Calculated properties

TiFe6Si [#123] was studied in phonons alone in PBEsol, with the spins held in order, at 300 K, where its phonon-limited resistivity at 300 K equals 33.35 μΩ cm and its phonon-limited mean free path of electrons at 300 K equals 5.4 nm.